DFT results

We ran PBE0-D3(BJ)/SMD//B3LYP-D4 on Ti–O bond cleavage in Ti(OH)3-OTi(OH)3 (a cluster model of TiO2) by HF together with H3O⁺ in aqueous solution (3 further explicit waters, etchant at 1 mol/L, its parts already together, a path on which the metal first binds the new group) (remark: this method missed its lab check; rough, as its top isn't a saddle; the metal has fewer neighbors than in many solids, so may react far more easily than its film; the metal may hold too few waters; ωB97M-V's barriers on metals are below measured ones; forms with a further bridge, which can be much lower, were left out) and found that its Gibbs energy barrier at 25 °C (largest rise from the reactants or any minimum reached first) is 54.5 kJ/mol and its log10 of the Eyring rate per bond in s⁻¹ (25 °C, 1 mol/L of preassociated etchant) is 3.3.